{"formula": "KMgSb (100) surface", "sg": "P4/nmm, tetragonal", "case": "19.4 Å film", "xc": "r2SCAN+rVV10", "calculated smallest direct gap [eV]": 1.438}